VMoC2 (R3m, #160) | HSE06 | θD from elastic constants 865.0 K
Na2LiInI4 (I4/mmm) | HISS+SOC | θD from elastic constants 146.5 K
LiLaNBr (R3m, #160) | PBEsol | θD from elastic constants 213.6 K
TaZrCN (Pmm2, #25) | PBEsol | θD from elastic constants 574.5 K
BaSrAlTaO6 (F-43m, #216) | PET-OMat-S (machine-learned potential) | θD from elastic constants 531.8 K
SrHfP2O8 (P-3, #147) | HISS+SOC | θD from elastic constants 437.1 K
Cs2TeO4 (I4/mmm, #139) | HSE06 | θD from elastic constants 245.5 K
NaBeBi (P6_3/mmc, #194) | PBEsol | θD from elastic constants 229.1 K
Mo3Ir2Cu3 (Amm2, #38) | PBEsol | θD from elastic constants 288.1 K
V2GaC (R3m) | PBEsol | θD from elastic constants 663.0 K
RbLiMg3O4 (Cm) | PBEsol | θD from elastic constants 526.2 K
ScIn2AlN4 (I-4) | PBEsol | θD from elastic constants 458.8 K
Nb2FeNiSn2 (I-42d, #122) | PBEsol | θD from elastic constants 391.8 K
LaZr2CoIr (Cmcm, #63) | PBEsol | θD from elastic constants 234.7 K
NaS2F2 (C2/m, #12) | HSE06 | θD from elastic constants 311.3 K
SnGe13 (I-4m2) | PBEsol | θD from elastic constants 326.3 K
YPt2Cu (P4/mmm, #123) | PBEsol | θD from elastic constants 289.7 K
CsInBr3 (Imm2) | PBEsol | θD from elastic constants 83.57 K
CuAl2AsSe2 (I-4m2, #119) | LDA | θD from elastic constants 317.5 K
Sr4PtPd (C2/m, #12) | r2SCAN | θD from elastic constants 127.4 K
Cs2B2ZrO6 (R-3m) | PBEsol (remark: doubtful: it relaxed to a cell whose proportions differ from the given one's by over 8%) | θD from elastic constants 353.3 K
CdGaAsS (R3m, #160) | LDA | θD from elastic constants 286.1 K
LaNiCuGa (R3m) | PBEsol | θD from elastic constants 269.4 K
Zn4SeTe3 (Cmmm, #65) | PBEsol | θD from elastic constants 225.4 K